[phonons alone in r2SCAN, at 300 K] cubic NiAlSi (#216), spin-orbit: if heavy: phonon contribution to the electrical resistivity at 300 K at the r2SCAN level, with any spin-orbit coupling (SOC) correction included = 6.75 μΩ·cm, electronic mean free path ℓ at T = 300 K from r²SCAN, with any spin–orbit coupling correction included = 14.2 nm
[Boltzmann equation in PET-OMat, on a structure that the potential relaxed and DFT didn't] monoclinic NiSnSi2O7 (#5), temperature: 300: relative coherence contribution to the lattice thermal conductivity at 300 K (BTE, machine-learned potential) = 8.00 %, four-phonon scattering rate normalized to the total rate for heat-carrying phonons at 300 K (BTE with MLP force constants) = 16.0 %, cutoff MFP giving half of the total lattice thermal conductivity at 300 K by the BTE with a machine-learned force field = 20.3 nm, lattice contribution to the a-axis thermal conductivity at 300 K (MLFF + BTE) = 3.39 W/mK, b-axis lattice thermal conductivity at 300 K (machine-learned interatomic potential, phonon BTE) = 4.13 W/mK, phonon thermal conductivity along the c axis at 300 K from the BTE with an ML potential = 4.96 W/mK
[r2SCAN, for the best-conducting or the mean polarisation] ZnSc8Hf3Zr4N16 (R-3m): lowest plasmon energy (best-conducting or mean polarization) = 2.12 eV
[DFT (r2SCAN)] Ti2Tc2C3 (C2/m), (31-1) surface: specific surface energy = 1.78 J m-2
[DFT (r2SCAN)] (001) orthorhombic AgGeSbO5 surface (#33) (remark: may be polar): specific surface energy = 1.27 J m-2
[the Bethe-Salpeter equation for an X-ray absorption spectrum (on r2SCAN's bands)] orthorhombic nitrosonium tetrafluoroborate ((NO)(BF4)) (#19), element: N: X-ray absorption cross section at the first maximum of the nitrogen K edge from the Bethe–Salpeter equation = 15.81 Mb
[DFT (r2SCAN)] orthorhombic YTaNb2O6 (#20), temperature: 300: maximum directional lattice thermal conductivity at 300 K from the Boltzmann transport equation with r2SCAN = 25.88 W/mK, average lattice thermal conductivity κL at 300 K without isotope scattering (Boltzmann transport equation, r2SCAN) = 20.42 W/mK, four-phonon (4ph) share of scattering among the phonons responsible for heat transport at 300 K from the Peierls–Boltzmann equation in r2SCAN = 2.7 %, phonon mean free path at which the normalized cumulative κL reaches 0.5 (BTE with r2SCAN, T = 300 K) = 70.2 nm, r2SCAN-BTE κl ∥ a at 300 K = 25.86 W/mK, b-axis κl at T = 300 K obtained by solving the BTE with the r²SCAN functional = 25.88 W/mK
[r2SCAN+U] monoclinic tungsten(VI) oxide (WO3) (#9) (remark: without LO-TO splitting): top zone-centre optical mode = 1005 1/cm